Q: What does r2SCAN+rVV10 give for a surface Pd atom (bonded to 9 Pd, and to Cl of the adsorbate; 0.1 Å above the adsorbate-free surface's top heavy atom; one of 6 alike) beside the adsorbed product of the step WCl5 → WCl4* + Cl* on clean Pd(111) surface (surface coverage 0.95 nm⁻²) (remark: the product may have lower forms)?
A: The length of the shortest palladium–palladium bond is 2.71 Å, the longest Pd–Pd bond length is 2.87 Å and the palladium–chlorine bond distance to the adsorbate is 2.57 Å.